Calculated properties

| compound | symmetry | method | result |
|---|---|---|---|
| RbMnAsO | Pmc21 | r2SCAN | hole effective mass along the c axis 0.28 m_0; m*<sub>h</sub>,a 5.5 m_0; m<sub>h</sub>* along b 6.6 m_0 |
| Na2C2 | Immm | HSE06 | computed E<sub>g</sub> 4.78 eV |
| C<sub>15</sub>H<sub>6</sub>BrNO<sub>3</sub> | #2 | r2SCAN+SOC | VB spin splitting 0.00 meV; valence-band linear Rashba/Dresselhaus spin-splitting coefficient 0.00 eV Å; conduction-band spin splitting 0.00 meV; CB spin-splitting coefficient α 0.00 eV Å |
| Zr<sub>3</sub>SiO | #63 | r2SCAN | shortest Zr–O bond length 2.22 Å; shortest Zr–Si bond length 2.70 Å |
| Ni5S4 | I-42m | r2SCAN | real permittivity ε′ at 633 nm -5.6; absorptive part ε<sub>2</sub> of the complex permittivity for 633 nm light 9.7 |
| C<sub>10</sub>H<sub>10</sub>FNO<sub>3</sub>S | #2 | r2SCAN+rVV10 | formation enthalpy -0.32 eV atom⁻¹ |
| Ba2Rh2SnSi | P4mm | r2SCAN+rVV10 | DOS at E<sub>F</sub> with SOC 0.39 per eV per atom |
| HoZnIn | #194 | r2SCAN | Ho 5d partial density of states at the Fermi level per eV per Ho atom 1.20; Zn 3d partial density of states at the Fermi level per eV per Zn atom 0.020; In 5s partial density of states at the Fermi level per eV per In atom 0.008; In 5p partial density of states at the Fermi level per eV per In atom 0.38 |
| copper indium diselenide | #156 | r2SCAN+rVV10 | interband contribution to ε<sub>2</sub> at 0.5 eV 4.5; interband contribution to ε<sub>2</sub> at 0.75 eV 3.0; interband contribution to ε<sub>2</sub> at 1 eV 1.9; interband contribution to ε<sub>2</sub> at 1.25 eV 2.5; interband contribution to ε<sub>2</sub> at 1.5 eV 2.6; interband contribution to ε<sub>2</sub> at 2 eV 4.6 |
| KPbYCl<sub>6</sub> | #163 | r2SCAN+rVV10 | zz component of the K electric-field-gradient tensor in its principal axis system 0.44 ×10²¹ V/m²; K-site field-gradient asymmetry parameter 0.00; absolute value of the nuclear quadrupole coupling constant of potassium 0.648 MHz; K NQR frequency ν<sub>NQR</sub> (highest line) 0.324 MHz; zz component of the Pb electric-field-gradient tensor in its principal axis system 6.02 ×10²¹ V/m²; Pb-site field-gradient asymmetry parameter 0.00 |
| Pd4PtBi2 | C2/m | r2SCAN | mean atoms-in-molecules (AIM) charge on Pd -0.19 e; mean atoms-in-molecules (AIM) charge on Pt -0.56 e; mean atoms-in-molecules (AIM) charge on Bi 0.66 e |
| UNb2O7 | Cmcm | r2SCAN+U | magnetisation μ<sub>0M</sub> 0.18 T; spin polarisation P(E<sub>F</sub>) 50 % |